ScAlO3 in R3c, -3.6% uniaxial strain along [0001] by MS2 → calculated smallest direct gap 5.175 eV
Na2SrCdSb2 in Pmc21 by GGA-PBE → calculated smallest direct gap 0.264 eV
MgGe₃O₇ in No. 5 by vdW-DF-cx → calculated smallest direct gap 2.972 eV
InGaO3 in R-3, +3.6% biaxial strain in the (0001) plane by HSE06@PBE → calculated smallest direct gap 2.512 eV [measured: unstrained InGaO3 (β-Ga2O3 type, C2/m): band gap 3.3 eV (approximate)]